DFT results

Calculations on interstitial Cu at the Σ5 (210)[001] symmetric tilt grain boundary in diamond-cubic Si (most stable interstitial site, charge +1, one solute atom per 0.99 nm²) with r²SCAN (remark: not checked against measurements; no finite-size charge correction) yield a segregation energy relative to an interstitial site in bulk Si (negative = favorable segregation) of -0.48 eV.